{"formula": "fluorinated bixbyite In2O3(111), 3.4 bridging F nm⁻², after 3.4 O nm⁻² were each replaced by 2 F", "case": "periodic surface cell, 1.78 nm² in area", "xc": "r2SCAN+rVV10", "remark": "a rebuilt layer, which a real surface needn't reach; from a provisional projection", "mean ICOHP per F–In bond, added F with 3 In neighbours [eV]": -2.41, "average covalent bond order ICOBI between F and In for newly added F bonded to 3 In": 0.24}